Simulation summary

SnS-type monolayer Sn₂SeTe with Sn and Se in the upper half and Sn and Te in the lower half, uniform polarization reversal, lattice kept fixed, s = all-atom arc length along the path / r2SCAN+rVV10 (remark: not checked against measurements) / energy relative to the start at s = 0.1 Å 7.4 meV per 4-atom cell / energy relative to the start at s = 0.2 Å 29.9 meV per 4-atom cell / energy relative to the start at s = 0.32 Å 54.0 meV per 4-atom cell / energy relative to the start at s = 0.42 Å 67.7 meV per 4-atom cell / energy relative to the start at s = 0.52 Å 71.3 meV per 4-atom cell